With r²SCAN+rVV10 with HSE06 band edges, we obtain for the point defect Znᵢ in ordered AlSb₀.₅As₀.₅ in No. 115 (an ordered alloy) (remark: a lower state may be missing) a zero phonon line (hole capture at charge 0) of 0.87 eV, a relaxation energy (hole capture at charge 0) of 0.07 eV and an emission width at 300 K (hole capture at charge 0) of 0.14 eV.